Simulation summary

With r2SCAN-D4/SMD//B3LYP-D4 with no outer waters, we obtain for the reaction of [Ni(H₂O)₆]²⁺ with C₅H₅N in water to give [Ni(C₅H₅N)(H₂O)₅]²⁺ and H₂O (ligand, in any protonation state: pyridine) (remark: the same calculation in ωB97M-V/SMD missed its lab check; the method's mean absolute error on like measurements is 8.8 log units) a log K for binding at 25 °C of 3.9.
With PBE0-D3(BJ), we obtain for gaseous SiCl2(thf) (thf: tetrahydrofuran) a r_min(Si–Cl), centre to ligand of 2.128 Å, a longest Si-Cl bond length, centre to ligand of 2.155 Å, a d_Si-O (central atom-ligand bond) of 1.972 Å, an IAO atomic charge at the Si center of 0.53 e and a q(Si) of the central atom from Bader analysis of 1.55 e.
With r²SCAN, we obtain for oxygen impurity at the CSL Σ5 (210)[001] symmetric tilt boundary in fcc iridium (0.83 nm² per solute atom) (remark: not checked against measurements; a lower, rearranged form isn't counted; the fracture surfaces are metastable) a surface segregation energy from a substitutional site in bulk Ir, solute left at its as-cleaved site (negative if bound) of -4.04 eV.
Calculations on an isolated pair of neutral Ne and As atoms (lowest electronic state found, spin-unrestricted) with scalar-relativistic Hartree-Fock (remark: unlike r2SCAN's) yield a Nα − Nβ at R = 0.25 Å of 3, a Nα − Nβ at R = 0.3 Å of 3 and a Nα − Nβ at R = 1.8 Å of 3.
With r²SCAN, we obtain for a tin–silicon defect pair (Sn_Hf–Si_Hf) in monoclinic HfO₂ (P2₁/c) (net charge -2 e) a Bader charge of one O atom 3.0 Å from the defect center (higher value of the 2 types at that distance) of -1.30 e, a Bader charge of one O atom 3.1 Å from the defect center of -1.35 e, a Bader charge of one O atom 3.7 Å from the defect center of -1.32 e, a Bader charge of one Hf atom 3.8 Å from the defect center of 2.61 e, an average partial charge from Bader analysis of 2 oxygen atoms 3.8 Å away from the defect center of -1.31 e and a Bader charge of one O atom 3.9 Å from the defect center of -1.30 e.
Calculations on the reaction Mg(C5H5)2(g) + H* → MgC5H5* + C5H6(g) (exchange with a surface group; the molecule's C atom bonds to the surface group's H atom, and the rest of the molecule stays on the surface) at a surface N adatom on H-covered AlN(0001)-2×2 with N adatoms (1.00 nm² cell) with r2SCAN+rVV10 yield a zero-point correction to ΔE_rxn, from the separated reactants to the separated products of -0.03 eV.
Calculations on a bismuth atom occupying a titanium lattice site (Bi_Ti) in anatase O₂Ti (ground-state structure at each charge state q) with r²SCAN (remark: not checked against measurements) yield a lowest eigenvalue of the elastic dipole tensor in charge state +1, with the Fermi level at the VBM (positive for lattice expansion) of 15.1 eV, an elastic dipole P_mid (intermediate eigenvalue, positive for outward expansion of the crystal), charge +1, EF = VBM of 15.2 eV and a largest principal value of the elastic dipole tensor in charge state +1 with the Fermi level at the VBM (positive for lattice expansion) of 15.2 eV.
Calculations on a Cl atom (bonded to Si; Cl-Si 2.08 Å) of intact adsorbed SiMeCl3 on Al₂O₃ (amorphous, 7.2 surface OH per nm²) (adsorbate coverage of 0.90 per nm²) with r2SCAN+rVV10 (remark: one small patch, and a learned potential made the glass; the surface is metastable, as it has a lower form; at best metastable, as a reacted form is lower; a bond of the surface opens) yield a height along the surface normal, measured from the adsorbate-free slab's topmost heavy atom of -0.2 Å.
Calculations on Ru(acac)(CO)2 adsorbed on Ru(0001) precovered with 15.7 Si per nm² (1.59 nm² cell, acac: acetylacetonate) with rev-vdW-DF2 (remark: this method missed its lab check on clean surfaces; the search may have missed a lower arrangement of the layer; it binds differently on the clean surface) yield a change in adsorption energy relative to the clean surface (positive = weaker binding) of 0.15 eV.
Calculations on the reaction Hf(NMe2)4 → Hf(NMe2)3* + NMe2* (dissociative adsorption) on unpassivated β-Si₃N₄(0001) (1.50 nm² supercell) with r2SCAN+rVV10 (remark: the saddle may be that of another motion) yield a q_Bader of the reacting Si atom at the TS of 3.18 e and a q_Bader of the reacting Hf atom at the TS of 2.47 e.
Calculations on single Ir atom on free-standing monolayer 1H-WS₂ with a V_WS3 vacancy complex (one W and three neighbouring S, cut from the upper face) (relaxed adsorption geometry, approach from above) with r2SCAN+rVV10 (remark: this method missed its lab check) yield a Δz from the sheet mid-plane (positive upward) of -0.38 Å.
Calculations on Pt on W's site in WSi2 (I4/mmm) with r²SCAN yield a ΔV_rel, 225-site supercell of 2.6 Å^3, a d_min(defect–Si) of 2.65 Å and a QTAIM charge of the Pt defect atom of -1.15 e.
With BEEF-vdW on rescaled rev-vdW-DF2 geometries, we obtain for O penetration into IrAl(110) (Al/Ir termination) (2.0 O/nm², most stable surface site → most stable subsurface site within the top 2.15 Å) (remark: not checked against measurements) an Ea (overall, without ZPE) of 3.65 eV.
Calculations on the gas-phase ion-pair formation e⁻ + ZnCl(NiPr2) → Zn(NiPr2)⁺ + Cl⁻ + e⁻ with ωB97M-V//ωB97X-D3(BJ) (remark: not checked against measurements; a ground state's spin is unsure) yield a thermochemical reaction threshold ΔE(0 K) of 8.09 eV.
With harmonic transition-state theory on RPBE//rev-vdW-DF2, we obtain for SiH₂F* -> SiHF* + H* on δ-Ni₂Si(100) with Ni termination, in the b < a < c setting a log10 of the rate constant of the forward reaction in s⁻¹ at 200 °C of 10.7, a log10 of the rate constant of the forward reaction in s⁻¹ at 300 °C of 11.2, a log10 of the rate constant of the forward reaction in s⁻¹ at 400 °C of 11.6 and a log10 kb (s⁻¹ per site, unit coverages) at 300 °C of 12.9.
Calculations on the reaction N-H* + Hf(NEtMe)4 → N-Hf(NEtMe)3* + HNEtMe (first ligand exchange) on NH₂/H-terminated Si(100)-(2×1), one of each per dimer, with all NH₂ groups on the same side of the dimer row (1.18 nm² supercell) with ωB97M-V//r2SCAN+rVV10 (remark: not checked against measurements) yield a binding energy before reaction (negative if bound) of -1.07 eV, a reaction energy after desorption of the gaseous product, relative to the separated reactants of -0.75 eV, an E_rxn at the most stable site found (separated products vs. separated reactants) of -1.00 eV, a pre-desorption reaction energy, from separated reactants to adsorbed products of -1.29 eV and a desorption energy of the gaseous product of 0.54 eV.
With r2SCAN on r2SCAN+rVV10 geometries, we obtain for the reaction Si-O + HF → Si-F + H-O of one molecule with one Si-O bond in amorphous carbon-doped silicon oxide (SiCOH) with a methyl/Si molar ratio of one third (represented by Si₃₀C₁₀O₅₅H₃₀) (arithmetic mean across 3 typical bonds) (remark: barely checked against measurements; the glass is a bond-switching model; probably about 0.2 eV too low, to judge by coupled cluster on molecules; at some sites a higher saddle may lie on the way) a barrier height ΔE‡ relative to the infinitely separated molecule and glass of 1.09 eV and an E_act with respect to the molecule's most favorable state next to the bond of 1.44 eV.
With scalar-relativistic r2SCAN, we obtain for an isolated pair of neutral Mg and Sn atoms (lowest electronic state found, relative to the separate atoms) (remark: not checked against measurements) an energy relative to the separated atoms at R = 1.1 Å of 67.51 eV, an energy relative to the separated atoms at R = 1.2 Å of 44.90 eV, an energy relative to the separated atoms at R = 1.3 Å of 30.70 eV, an energy relative to the separated atoms at R = 1.4 Å of 21.42 eV, an energy relative to the separated atoms at R = 1.5 Å of 15.04 eV and an energy relative to the separated atoms at R = 1.6 Å of 10.52 eV.
With PBEsol + Boltzmann transport with a constant mean free path, we obtain for Al₅Ba₃ (P6₃/mmc) (crystal structure from r2SCAN) (remark: the same calculation in r2SCAN missed its lab check; the mean Hall coefficient's sign depends on the scattering that is assumed) an ordinary low-field Hall coefficient RH for B ∥ a at 295 K (negative for electrons) of 5.54 ×10⁻¹⁰ m³/C, a low-field ordinary Hall coefficient RH at 295 K for B ∥ c of 1.08 ×10⁻¹⁰ m³/C and a 295 K ordinary Hall coeff. (low field, avg. over directions, − for electrons, + for holes) of 4.05 ×10⁻¹⁰ m³/C.
With HSE06 (relaxed in HSE06), we obtain for a single H2O inserted into amorphous In-Ga-Zn oxide (1:3:6 cation ratio) as an intact molecule or an OH pair (at a site beside a void where it rests at charge 0 as two hydroxyls, with O bonded to Zn at 2.01 Å, Zn at 2.22 Å, In at 2.28 Å, and O bonded to Ga at 2.06 Å, In at 2.17 Å, In at 2.20 Å, Fermi level at the conduction band minimum, against water vapour) (remark: a learned potential made the glass; not checked against measurements, and a related check on crystals missed; without dispersion; one site in one model) an E_form, charge state 0 of -0.73 eV.
Calculations on a Si atom (bonded to 4 C at 1.88 to 1.98 Å; 0.7 Å into the 4H-SiC from the interface at the Si face (0001) of 4H-SiC) in a stack of model 4 of SiO₂ on polar 4H-SiC surfaces with PBEsol ΔSCF on HSE06 geometries (remark: atoms' shifts narrowly missed their lab check; one small model of the interface; the frozen core made Si's shifts 12% too large in test molecules) yield a core-level shift (CLS) of Si 2p from its mean binding energy at interior sites of the 4H-SiC of 0.04 eV, a Si 2p ΔBE (initial state only, vs. 4H-SiC interior average) of 0.08 eV and a final-state contribution to the Si 2p core-level shift relative to the mean line inside the 4H-SiC of -0.04 eV.
Calculations on an adlayer of NH2 on N/Ti-terminated TiN(100) (1.07 nm² cell) with optB88-vdW//rev-vdW-DF2 (remark: not checked against measurements) yield an E_f per adsorbate at 12.1 nm⁻² (average, referenced to NH₃(g) and H₂(g)) of -0.34 eV.
Calculations on the aqueous equilibrium [Si(OH)4] + HF ⇌ [SiF(OH)3] + H2O with ωB97M-V/SMD//B3LYP-D4 with no outer waters (remark: not checked against measurements, and ωB97M-V/SMD's mean absolute error on binding constants is 8.1 log units) yield a base-10 logarithm of the equilibrium constant at 25 °C of 6.5 and a standard reaction free energy ΔG° at 25 °C of -37.2 kJ/mol.
Calculations on adsorbed HCN on Si-terminated C54-TiSi₂(111) with optB88-vdW//rev-vdW-DF2 (remark: the same calculation in rev-vdW-DF2 missed its lab check) yield an adsorbate binding energy (negative = attractive) of -1.68 eV and a formation energy relative to CH₄(g), NH₃(g) and H₂(g) of 1.42 eV.